Calculated properties

Compound  Space group  System  Method  E_f [eV/atom]
K2ZnI4  P21  -  r²SCAN+rVV10  -1.27
orthorhombic MnTcO3 (manganese technetium oxide)  Pnma  -  r²SCAN+U  -1.87
rhombohedral Na2PtAl3O6 (sodium platinum aluminum oxide)  R-3m  -  DFT (r2SCAN)  -2.59
NaSbO3  Cmcm  -  DFT (r2SCAN)  -1.74
rhombohedral CuAs2Te2  R-3m  -  rev-vdW-DF2  0.07
orthorhombic BaPrAuS3 (barium praseodymium gold sulfide)  Cmcm  -  r²SCAN+rVV10  -1.84
triclinic Cs5CuNi2Al2O10  P1  -  r²SCAN+U  -1.83
LiNi2P2  I4/mmm  -  DFT (r2SCAN)  -0.65
rhombohedral FeCoBe8AlSi  R3m  -  DFT (r2SCAN)  -0.24
Mo2GaC MAX phase  P63/mmc  -  DFT (PBEsol)  -0.19
La2O2(O2)  Immm  -  r²SCAN+rVV10  -3.11
cubic KRuO3 (potassium ruthenium oxide)  Pm-3m  -  r²SCAN+U  -1.25
tetragonal Na4Li8Sn3Sb (sodium lithium tin antimonide)  I4/mmm  -  DFT (r2SCAN)  -0.42
InSb2P3S12  I-4  -  r²SCAN+rVV10  -0.30
rhombohedral HfZr2B6 (hafnium zirconium boride)  R-3m  -  r²SCAN+rVV10  -1.09
triclinic Ni4TaNb3Sb4O24  P1  -  r²SCAN+U  -2.10
monoclinic CuMo2O7 (copper molybdenum oxide)  C2  -  DFT (r2SCAN)  -1.76
monoclinic La2ScGa5O12 (lanthanum scandium gallium oxide)  C2  -  hybrid DFT (HSE06)  -2.62
monoclinic CuCdAlS3 (copper cadmium aluminum sulfide)  Cm  -  hybrid DFT (HSE06)  -0.89
InPS4  I-4  -  DFT-LDA  -0.39
rhombohedral CdHfN2 (cadmium hafnium nitride)  R-3m  -  DFT (r2SCAN)  -0.95
rhombohedral TiSeS  R3m  non-spin-polarized  r²SCAN+rVV10  -1.39
TiPtSi  F-43m  -  r²SCANh  -1.13
cubic Y6Al2C (yttrium aluminum carbide)  Fm-3m  -  DFT (r2SCAN)  -0.38